{"compound": "Ag4AlGa3Te8", "space_group": "P1", "method": "GGA-PBEsol", "orientationally averaged effective hole mass (harmonic average) [m₀]": 0.628}